MgTiRhZn intermetallic [F-43m] by r²SCAN => formation energy per atom -0.44 eV atom⁻¹
TaFeRuGa [F-43m] by r²SCAN => average Bader charge of Ta 1.25 e, average Bader charge of Fe -0.36 e, average Bader charge of Ru -1.13 e, average Bader charge of Ga 0.24 e
La2PdN (lanthanum palladium nitride) [Cmcm] by r²SCAN => partial DOS of La 5d states at EF per eV and La atom 0.64, partial DOS of La 4f states at EF per eV and La atom 0.068, partial DOS of Pd 4d states at EF per eV and Pd atom 0.12, partial DOS of N 2p states at EF per eV and N atom 0.069
HfPSe [Immm] by r²SCAN => formation energy per atom -1.24 eV atom⁻¹
Sc2Zn2In intermetallic [P4/mbm] by r²SCAN => partial DOS of Sc 3d states at EF per eV and Sc atom 0.99, partial DOS of Zn 3d states at EF per eV and Zn atom 0.016, partial DOS of In 5s states at EF per eV and In atom 0.020, partial DOS of In 5p states at EF per eV and In atom 0.22
K2SrThTe4 (potassium strontium thorium telluride) [P2/m] by r²SCAN+rVV10 => average Bader volume per K atom 22.7 Å³, average Bader volume per Sr atom 20.4 Å³, average Bader volume per Th atom 24.4 Å³, average Bader volume per Te atom 53.9 Å³
CaCuGe [P63/mmc] by r²SCAN => imaginary part of the dielectric constant due to interband transitions at 0.5 eV 14, imaginary part of the dielectric constant due to interband transitions at 0.75 eV 8.9, imaginary part of the dielectric constant due to interband transitions at 1 eV 18, imaginary part of the dielectric constant due to interband transitions at 1.25 eV 14, imaginary part of the dielectric constant due to interband transitions at 1.5 eV 14, imaginary part of the dielectric constant due to interband transitions at 2 eV 16
PbLu2Se4 (lead lutetium selenide) [Pnma] by r²SCAN+rVV10 shifted to the HSE06 gap => refractive index n (λ → ∞) 2.85, electronic contribution to the dielectric constant 8.12, 589 nm refractive index 3.13, birefringence Δn at long wavelengths 0.022, birefringence at a wavelength of 589 nm 0.019, photon energy at which the direct absorption coefficient reaches 1 μm⁻¹ 2.93 eV
ZnGa2Sn2 intermetallic [P4/mbm] by r²SCAN => CIELAB lightness L* 94, CIE 1976 a* coordinate 0.00, b* (CIELAB color) 2, CIELAB chroma 2
Hf3NbAl2C2 [P3m1] by r²SCAN => bulk modulus 154 GPa
SrYAuSe3 (strontium yttrium gold selenide) [P2_1/m] by r²SCAN+rVV10 => electron effective mass 0.32 m_e
Pd2ZnAl8 intermetallic [C2/m] by r²SCAN => n(Pd 4d) per atom summed over filled states 9.3, centre of gravity of the occupied Pd 4d states with respect to the Fermi energy -4.77 eV, n(Zn 3d) per atom summed over filled states 9.9, centre of gravity of the occupied Zn 3d states with respect to the Fermi energy -8.17 eV, n(Al 3p) per atom summed over filled states 2.2, centre of gravity of the occupied Al 3p states with respect to the Fermi energy -4.40 eV